GGA-PBE run on HfSi2O6 in C222, +1.5% shear strain between [001] and [100] finished: mean NN distance = 1.664 Å, minimum first-shell distance around Hf = 1.940 Å, first-shell Hf bond distance (max.) = 1.943 Å
PET-OMat-S (machine-learned potential) run on Al3C5Zr3 in P63/mmc, -1.2% biaxial strain in the (11-20) plane finished: strain-induced change in total energy = 4.628 meV/atom, direction-averaged in-plane stress σ_ip (positive for tension) = -5.096 GPa
DFT-LDA run on Ba3Al3SiGe2 in R32, +4.5% biaxial strain in the (0001) plane finished: calculated band gap = 0.00 eV
GGA-PBEsol run on NiSi2Ti in P4/mmm, +1.5% biaxial strain in the (110) plane finished: cell parameter a = 3.780 Å, cell length c = 3.549 Å, mass density = 5.331 g/cm³, mean NN distance = 2.592 Å, minimum first-shell distance around Si = 2.592 Å, first-shell Si bond distance (max.) = 2.706 Å
GGA-PBE run on PtTi3 in Pm-3n finished: density of states N(E) averaged over approximately E_F ± 0.2 eV = 1.246 states/eV per atom
GGA-PBE run on aluminum tantalate in P-4m2 finished: mass density = 7.452 g/cm³, mean NN distance = 1.919 Å, cell parameter a = 3.413 Å, cell length c = 5.201 Å, avg. NN distance at the Al site (4 neighbors) = 1.920 Å; vs experimental value: AlTaO4 (alumotantite, Pbcn): density = 7.47 g/cm³
GGA-PBE run on BiGa2LaO6 in P4/mmm, at 3 GPa (remark: doubtful) finished: reciprocal of the direction-averaged inverse hole effective mass = 1.294 m_0
GGA-PBE run on Ge3PbSSe3 in R3m finished: ΔE_f = -0.28 eV/atom